DFT results

## N_O point defect close to the interface of amorphous Al₂O₃ on amorphous InGaZn₄O₇, d_int = 6.4 Å (in a-InGaZn₄O₇, from interface #1)
TASK results
remark: one site in one model; a metastable level in HSE06; the glass itself may hold the carrier; a nearby site is lower; a lower state of another sort isn't counted; includes a wider rearrangement of the stack; the same calculation in HSE06 missed its lab check
thermodynamic transition level ε(+5/+4) relative to the valence band maximum of amorphous InGaZn₄O₇: 0.92 eV

## In interstitial near the amorphous HfO₂/amorphous InGaZn₄O₇ interface, 6.0 Å into the amorphous HfO2 from interface 1, bonded to 6 O at charge +3, bonded to 1 Hf + 3 O at charge +1
DFT-HSE06 results
remark: one site in one model; one charge is only metastable; this method missed its lab check
thermodynamic transition level ε(+3/+1) relative to the valence band maximum of amorphous InGaZn₄O₇: 3.67 eV
trap depth below the conduction band of amorphous InGaZn₄O₇, +3/+1 transition: -1.20 eV
thermodynamic transition level ε(+3/+1) relative to the valence band maximum of amorphous HfO₂: 3.55 eV
trap depth below the conduction band of amorphous HfO₂, +3/+1 transition: 2.01 eV